Computed values

CoGaGe (space group F-43m)
functional: DFT-PBEsol
bulk modulus B: 140 GPa